Calculated properties

With LAK on r²SCAN geometries, we obtain for an O atom (bonded to 2 In and 2 Ga; to 2 In and 1 Ga without the defect; 3.88 Å from the defect) at an O vacancy holding one H (charge -1; as H on metal; the missing O was bonded to 1 Ga and 2 Zn; nearest metals Zn at 1.3 Å, Zn at 1.6 Å, Ga at 1.7 Å, In at 3.1 Å and Zn at 3.5 Å) in low-density amorphous structure of InGaZnO<sub>4</sub> at 5.24 grams per cubic centimetre (remark: such values missed their lab check; a learned potential made the glass; metals trap two of the electrons, and in HSE06 such forms are almost never as stable as charge +1) a ¹⁷O quadrupole coupling C_Q (eQV_zz/h) of 3.48 MHz.